Computed values

## Ni7Ge (Cmmm)
r²SCAN results
largest site-resolved magnetic moment: 0.64 Bohr magnetons
saturation magnetisation μ_0M_s: 0.49 T
modulus of the electron spin polarization P(E_F): 54 %
energy advantage of parallel spin alignment over the best alternative arrangement: 27 meV per magnetic atom